Computed values

formula & system & method & remark & free-surface segregation energy, ΔE_seg^FS, relative to substitutional solute in bulk Mo, for the lowest-energy site on either fracture surface (negative = segregation favored) [eV] \\
\hline
bcc Mo Σ19 (116)[1-10] symmetric tilt grain boundary containing Cu & one solute atom per 0.61 nm² & DFT (r2SCAN) & not checked against measurements & -1.82 \\